At the r2SCAN meta-GGA level, YFe10Ge2 (space group I4/mmm, no. 139) shows a volume of 13.6 Å³/atom. At the r2SCAN meta-GGA level, CuAuCdO (space group Pc, no. 7) shows a volume of 13.9 Å³/atom. According to r2SCAN meta-GGA, Nb3Ge5 (space group P-421m, no. 113) has a volume of 16.7 Å³/atom. At the r2SCAN meta-GGA level, Ca2Cu2Te3 (space group P-1, no. 2) shows a volume of 27.1 Å³/atom. At the HSE06 hybrid DFT level, Ba3LuSnTaO9 (space group P3m1) shows a volume of 14.5 Å³/atom. At the r²SCAN+rVV10 level, Pt3InAs5 (space group Pca21, no. 29) shows a volume of 18.5 Å³/atom. According to HSE06 hybrid DFT, Y2CuO4 (space group P21/c, no. 14) has a volume of 12.5 Å³/atom. At the r²SCAN+U level, AgTiO2 (space group Pmmn, no. 59) shows a volume of 13.1 Å³/atom. At the r²SCAN+rVV10 level, Mn2CrSbS6 (space group C2/c, no. 15) shows a volume of 20.5 Å³/atom. According to r²SCAN+U, Ni2InGaO5 (space group P1) has a volume of 10.9 Å³/atom. According to r²SCAN+rVV10, AgBiRuO4 (space group P21, no. 4) has a volume of 13.1 Å³/atom. According to r2SCAN meta-GGA, In6B (space group P-1, no. 2) has a volume of 24.0 Å³/atom. According to r2SCAN meta-GGA, VCr2C (space group Cmcm) has a volume of 9.9 Å³/atom. At the r2SCAN meta-GGA level, NaFe4Sb12 (space group P4/mmm) shows a volume of 27.2 Å³/atom. At the r2SCAN meta-GGA level, Ba2Ti2Te5 (space group P-1, no. 2) shows a volume of 34.4 Å³/atom. At the r2SCAN meta-GGA level, Ti4CO4 (space group C2/m, no. 12) shows a volume of 10.5 Å³/atom. At the r2SCAN meta-GGA level, Ag7Zn7Fe3GaO3F27 (space group P3, no. 143) shows a volume of 12.5 Å³/atom. According to r2SCAN meta-GGA, MgSe (space group I-43d) has a volume of 25.3 Å³/atom. According to r2SCAN meta-GGA, K5Ag8ScF32 (space group P422) has a volume of 15.7 Å³/atom. At the r²SCAN+rVV10 level, PbRuTeO6 (space group P-31c, no. 163) shows a volume of 14.1 Å³/atom. At the r2SCAN meta-GGA level, BaMo2O7 (space group P-1, no. 2) (non-spin-polarized) shows a volume of 15.1 Å³/atom. At the r2SCAN meta-GGA level, Nb2FeC (space group R-3m, no. 166) shows a volume of 14.0 Å³/atom. At the r²SCAN+rVV10 level, Sc2O2(SeO3) (space group P21/c, no. 14) shows a volume of 13.3 Å³/atom. According to r2SCAN meta-GGA, BaMnTaN3 (space group Pnma) has a volume of 14.8 Å³/atom. At the r2SCAN meta-GGA level, YFeSi (space group Pnma, no. 62) shows a volume of 18.0 Å³/atom. According to r²SCAN+U, PbFe6O10 (space group F23, no. 196) has a volume of 14.8 Å³/atom. According to r2SCAN meta-GGA, CoRu (space group Pmma, no. 51) has a volume of 12.1 Å³/atom. According to r²SCAN+rVV10, BiSc2F3 (space group P4/nmm, no. 129) has a volume of 15.2 Å³/atom. At the r²SCAN+rVV10 level, Li9Fe10Se12S8 (space group I-4, no. 82) shows a volume of 21.4 Å³/atom. According to r²SCAN+rVV10, ordered Hg0.25Cd0.75Te (space group P-43m, no. 215) has a volume of 34.6 Å³/atom. According to HSE06 hybrid DFT, ZnGaAlAs2Se (space group P3m1, no. 156) has a volume of 23.0 Å³/atom. According to r²SCAN+U, Mg7Mo2O10 (space group C2/m, no. 12) has a volume of 10.3 Å³/atom.